First-principles data

At the LAK level, the Al_Ta substitutional defect in the TaN(001)/m-HfO2(001)/TaN(001) heterostructure (at interface 1 in the electrode's terminating plane, bound to 4 N + 1 O, defect density 7.5×10¹³ per cm²) (remark: one site in one model; includes a wider rearrangement of the stack; another form of the defect shifts it differently; only its sign was checked against measurements) shows a change in n-type Schottky barrier height, ΔSBH_n (positive with rising EWF) of -0.15 eV. At the LAK level, the F_O substitutional defect in the TiN(111)/m-HfO2(001)/TiN(111) heterostructure (site coordinated to 2 Hf and 1 Ti, 2.2 Å from the electrode's surface plane at interface 1, 6.3×10¹³ cm⁻²) (remark: one site in one model; only its sign was checked against measurements) shows a change in n-type Schottky barrier height, ΔSBH_n (positive with rising EWF) of -0.06 eV. According to LAK, interstitial N in a stack of orthorhombic Hf0.5Zr0.5O2 between TiN(111) electrodes with 5.6 more O per nm² (1.5 angstrom from the electrode's outer atomic plane at interface no. 1, 6.3×10¹³ per square centimetre) (remark: one site in one model; the defect moves or rebonds away from this site; the oxide holds a little charge at the Fermi level; only its sign was checked against measurements) has a change in n-type Schottky barrier height, ΔSBH_n (positive with rising EWF) of 0.09 eV. At the DFT-PBEsol level, interstitial N in a stack of monoclinic HfO2(010) between Pt(111) electrodes (1.2 Å from the electrode's outer plane at interface 1, 9.4×10¹³ per cm²) (remark: one site in one model; only its sign was checked against measurements) shows a change in n-type Schottky barrier height, ΔSBH_n (positive with rising EWF) of 0.02 eV. According to DFT-r2SCAN, N_O in a-Al2O3 between molybdenum electrodes with (110) surfaces (site coordinated to 1 Al and 3 Mo, 1.1 Å from the electrode's surface plane at interface 1, 8.9×10¹³ cm⁻²) (remark: one site in one model; only its sign was checked against measurements) has a change in n-type Schottky barrier height, ΔSBH_n (positive with rising EWF) of 0.00 eV. According to DFT-r2SCAN, interstitial B in a Ti3AlC(001)/m-HfO2(001)/Ti3AlC(001) stack (in the outermost electrode plane at interface 1, 7.5×10¹³ cm⁻²) (remark: one site in one model; only its sign was checked against measurements) has a change in n-type Schottky barrier height, ΔSBH_n (positive with rising EWF) of 0.09 eV. According to DFT-PBEsol, substitutional N_O in the a-Ta2O5-based stack between TiN(001) electrodes, O excess 5.2 nm⁻² (site coordinated to 1 Ta and 1 Ti, 2.0 Å from the electrode's surface plane at interface 1, 8.6×10¹³ cm⁻²) (remark: one site in one model; only its sign was checked against measurements) has a change in n-type Schottky barrier height, ΔSBH_n (positive with rising EWF) of 0.08 eV. At the LAK level, an O vacancy in a stack of orthorhombic Hf0.5Zr0.5O2 between W(001) electrodes (site coordinated to 1 W and 2 Zr, 1.9 Å from the electrode's surface plane at interface 2, 7.5×10¹³ cm⁻²) (remark: one site in one model; only its sign was checked against measurements) shows a change in n-type Schottky barrier height, ΔSBH_n (positive with rising EWF) of -0.07 eV. At the DFT-r2SCAN level, O interstitial in a TaN(001)-electroded amorphous Al2O3 stack with 4.8 extra O atoms per nm² of area (interface 1, 3.3 Å on the electrode side, density per area 8.0×10¹³ cm⁻²) (remark: one site in one model; only its sign was checked against measurements) shows a change in n-type Schottky barrier height, ΔSBH_n (positive with rising EWF) of -0.01 eV. According to DFT-PBEsol, TiN(001)/a-SiO2/TiN(001) stack with 1.7 excess O nm⁻² and an interstitial H (2.0 angstrom from the electrode's outer atomic plane at interface no. 1, 8.6×10¹³ per square centimetre) (remark: one site in one model; only its sign was checked against measurements) has a change in n-type Schottky barrier height, ΔSBH_n (positive with rising EWF) of 0.24 eV. According to LAK, a vacancy on an O site in a stack of amorphous Al2O3 with TiN(001) electrodes on both sides (interface 2, a-Al2O3 side, 3.5 Å from the electrode's surface plane, site bonded to 3 Al, 8.6×10¹³ /cm²) (remark: one site in one model; another form of the defect shifts it differently; only its sign was checked against measurements) has a change in n-type Schottky barrier height, ΔSBH_n (positive with rising EWF) of -0.04 eV. According to DFT-HSE06, C in place of O in the a-HfO2 stack between W(110) electrodes, with an added 6.2 O/nm² (site coordinated to 1 Hf and 2 W, 1.0 Å from the electrode's surface plane at interface 1, 8.8×10¹³ cm⁻²) (remark: one site in one model; another form of the defect shifts it differently; only its sign was checked against measurements) has a change in n-type Schottky barrier height, ΔSBH_n (positive with rising EWF) of -0.03 eV. According to LAK, O on N's site in a stack of amorphous HfO2 and amorphous SiO2 between TiN(001) electrodes with 1.7 more O per nm² (4.2 Å inside the electrode from interface 1 (with the amorphous HfO2), at a site bonded to 6 Ti, 8.6×10¹³ per cm²) (remark: one site in one model; only its sign was checked against measurements) has a change in n-type Schottky barrier height, ΔSBH_n (positive with rising EWF) of 0.00 eV. According to LAK, O on N's site in a stack of monoclinic ZrO2(010) between TiN(001) electrodes (4.2 Å inside the electrode from interface 1, at a site bonded to 6 Ti, 9.2×10¹³ per cm²) (remark: one site in one model; only its sign was checked against measurements) has a change in n-type Schottky barrier height, ΔSBH_n (positive with rising EWF) of 0.02 eV. According to DFT-HSE06, Nb_Si in the Mo(110)/a-SiO2/Mo(110) stack with 1.8 excess O per nm² (2.6 Å from the electrode's outer plane at interface 1, at a site bonded to 4 O, 8.9×10¹³ per cm²) (remark: one site in one model; includes a wider rearrangement of the stack; only its sign was checked against measurements) has a change in n-type Schottky barrier height, ΔSBH_n (positive with rising EWF) of 0.19 eV.